First-principles data

At the GGA-PBEsol level, the (11-20) surface of CsNaF2 (R-3m) (slab thickness = 9.5 Å) shows a surface formation energy of 0.29 J/m^2.